{"compound": "HBr on AlN(10-10) (F on every top Al, H on every top N, one each)", "system": "not dissociated, surface concentration 1.08E14 cm-2", "method": "r2SCAN+rVV10", "min. d(H···Br), H-bond with surface N-H as the donor [Å]": 2.75, "largest Δr(Br–H) upon adsorption [Å]": 0.008}